Simulation summary

HfZr4Al [Amm2]
functional: DFT-PBEsol
density of states within about 0.4 eV of the Fermi level: 0.939 states/eV per atom
energy of mixing from Hf5Al and Zr5Al in the P-62m structure: 0.371 meV/atom

Zr2TaSe2S3Te [Cm]
functional: vdW-DF3-opt1
density of states within about 0.4 eV of the Fermi level: 0.400 states/eV per atom
energy of mixing from Zr2TaSe5Te and Zr2TaS5Te in the Cm structure: -3.542 meV/atom

WMo8 [I4/mmm], neutral tungsten-on-molybdenum antisite defect (W(Mo)) (next to 8 Mo), 27 atoms/cell
functional: DFT-PBEsol
density of states within about 0.4 eV of the Fermi level: 0.625 states/eV per atom

BaPdSn [P2_13]
functional: DFT-r2SCAN
density of states within about 0.4 eV of the Fermi level: 0.332 states/eV per atom

CoNi2Ga3 [P4/mmm]
functional: MS-PBEl
density of states within about 0.4 eV of the Fermi level: 0.494 states/eV per atom

L10 VIr [P4/mmm]
functional: HSE03
remark: doubtful: the cell's symmetry or starting geometry may have kept it from a lower structure
density of states within about 0.4 eV of the Fermi level: 0.836 states/eV per atom

MgIrZn2O6 [R3]
functional: DFT-HSE06
remark: doubtful: the run may have ended in a false, metastable or unconverged electronic or spin state
density of states within about 0.4 eV of the Fermi level: 0.407 states/eV per atom

YZnNiGe2 [I-4m2], Zr substituting for Y, 1 in 5
functional: BEEF-vdW
density of states within about 0.4 eV of the Fermi level: 0.261 states/eV per atom

Ba2Au4In3Sb [C222], lead substitutional on indium (Pb(In)) (5-fold site), substituted fraction x = 1/9
functional: mBEEF
density of states within about 0.4 eV of the Fermi level: 0.495 states/eV per atom

MgZr2Ir3 [P4/mmm], nickel substitutional on iridium (Ni(Ir)) (next to 6 Ir, 4 Mg and 4 Zr), substituted fraction x = 1/12
functional: DFT-r2SCAN
density of states within about 0.4 eV of the Fermi level: 0.509 states/eV per atom

Mg4Ag3 [R-3], neutral vacancy on the silver sublattice (V(Ag)), 28 atoms/cell
functional: HSE12s
remark: doubtful
density of states within about 0.4 eV of the Fermi level: 0.299 states/eV per atom

Y2PtSi [Amm2]
functional: GAM
density of states within about 0.4 eV of the Fermi level: 0.756 states/eV per atom

CaRh2GaGe [I4mm], neutral vacancy on the rhodium sublattice (V(Rh)), 25 atoms/cell
functional: DFT-HSE06
density of states within about 0.4 eV of the Fermi level: 0.384 states/eV per atom

TaMnRh6 [P4/mmm]
functional: DFT-r2SCAN
density of states within about 0.4 eV of the Fermi level: 0.895 states/eV per atom
spin polarisation near the Fermi level: 13.92 %
largest spin moment on one atom: 3.867 μB

Pd12CuIn3 [P4/mmm]
functional: r2SCAN+SOC
density of states within about 0.4 eV of the Fermi level: 0.746 states/eV per atom

MgMoIr2 [P4/mmm], Fe substituting for Mo, 1 in 8
functional: DFT-PBEsol
density of states within about 0.4 eV of the Fermi level: 0.616 states/eV per atom
spin polarisation near the Fermi level: -2.07 %
net spin moment of the cell: 1.689 μB
largest spin moment on one atom: 1.914 μB